Compound	Symmetry	Functional	Result
BaS$_2$Sr	R$\bar{3}$m	r2SCAN+rVV10	mass density 4.02 g/cc; energy relative to the most stable decomposition products 13 meV per atom; cohesive energy 5.04 eV atom⁻¹
AcO$_{32}$RaRb$_{31}$Ti$_7$	P1	r2SCANh	mass density 4.15 g/cc; energy relative to the most stable decomposition products 16 meV per atom
Cu$_2$GeO$_3$	P6$_3$/m	DFT (r2SCAN)	mass density 4.98 g/cc; energy relative to the most stable decomposition products 160 meV per atom; cohesive energy 4.37 eV atom⁻¹
AgNiO$_4$V	R$\bar{3}$	r2SCAN+rVV10	mass density 5.08 g/cc; energy relative to the most stable decomposition products 48 meV per atom; cohesive energy 5.17 eV atom⁻¹
OV$_3$	P2$_1$/m	DFT (r2SCAN)	mass density 6.22 g/cc; cohesive energy 5.26 eV atom⁻¹; Fermi-level density of states 0.516 per eV per atom
Be2SnSiN4	Pc	DFT (r2SCAN)	mass density 4.78 g/cc; cohesive energy 5.24 eV atom⁻¹
GdIn6GaSe20	P1	r2SCAN+rVV10	mass density 5.24 g/cc; energy relative to the most stable decomposition products 76 meV per atom; cohesive energy 3.31 eV atom⁻¹
Mg$_4$O$_9$V$_2$	P$\bar{3}$c1	DFT (r2SCAN)	mass density 3.83 g/cc; energy relative to the most stable decomposition products 70 meV per atom; cohesive energy 5.57 eV atom⁻¹